Computed values

We ran r²SCAN+rVV10//rev-vdW-DF2 on the elementary step BH2F* + * → BHF* + H* on Ru(0001) (remark: the same calculation in rev-vdW-DF2 missed its lab check; a bond is so stretched that an adsorbate may be little more than its pieces; a reactant or product has no intact minimum) and found that its reaction barrier measured from the adsorbed reactant is 0.10 eV.